Computed values

* ordered CdS<sub>0.5</sub>Se<sub>0.5</sub> (Pmc2<sub>1</sub>): HSE06 calculated smallest valence-to-conduction band gap at the same k-point 1.831 eV
* AsB<sub>2</sub>N (P-4m2), -0.8% uniaxial strain along [001]: HSE06 calculated smallest valence-to-conduction band gap at the same k-point 0.658 eV, E<sub>strain</sub> 0.861 meV atom⁻¹, uniaxial stress (tension positive) -3.491 GPa
* ordered NiAl<sub>1.5</sub>In<sub>0.5</sub> (Pn-3m): MACE-MPA-0 (machine-learned potential) formation enthalpy -0.31 eV/atom
* Cr<sub>2</sub>FeS<sub>4</sub> (C2/m), at 12 GPa: r²SCAN-L calculated band gap 0.00 eV